Calculated properties

Calculations on LaZnAs in P3m1 with PBEsol yield a lowest optical phonon frequency at Γ (imaginary shown as negative) of 67.08 cm⁻¹.
With MACE-MPA-0 (machine-learned potential), we obtain for NbTaAl2O8 in Imm2, No. 44 an isotropic aggregate VS of 4.223 km s⁻¹ and a Debye characteristic temperature from elastic data of 635.8 K.
Calculations on Pd2BaP2 in I4/mmm, No. 139 with MACE-MPA-0 (machine-learned potential) (remark: without LO-TO splitting) yield an ω_max(Γ) of 261 cm⁻¹.
With PBEsol, we obtain for AlGa3N2Sb2 in R3m, No. 160 a formation energy from the elements of -0.15 eV/atom.
With r2SCAN, we obtain for SnGa3CN3 in Pm, No. 6 (remark: without LO-TO splitting) an ω_max(Γ) of 745 cm⁻¹.
Calculations on AuScGe in F-43m, No. 216 (-1.6% [111] uniaxial strain) with PET-OMAD-S (machine-learned potential) yield a strain energy Es of 2.409 meV per atom and a uniaxial normal stress (compression negative) of -2.415 GPa.
With r2SCAN, we obtain for HgZn2PbS4 in I-42m, No. 121 a static dielectric constant of 13.0.
Calculations on Ca2VO4 in I4/mmm with r2SCAN yield a total magnetic moment per atom of 0.14 μB/atom.
With HSE06, we obtain for Lu2MgO4 in Cmce, No. 64 (keeping the MgLa2O4 lattice) a theoretical band gap of 4.35 eV.
Calculations on BiInO2 in P6_3/mmc, No. 194 with r2SCAN yield a unit-cell edge length a of 3.352 Å, a c-axis length of 13.81 Å, a calculated density of 8.789 g/cm^3, a mean nearest-neighbour (NN) spacing of 2.255 Å, a shortest In–X distance (X in the first shell) of 2.214 Å and a largest In–ligand distance in the first coordination shell of 2.214 Å.
With LDA, we obtain for Te4Sb3AsCl4 in Cm, No. 8 a formation energy from the elements of -0.46 eV/atom.
With HSE06, we obtain for BaLa2HfO6 in R3 a theoretical lowest direct bandgap of 5.809 eV.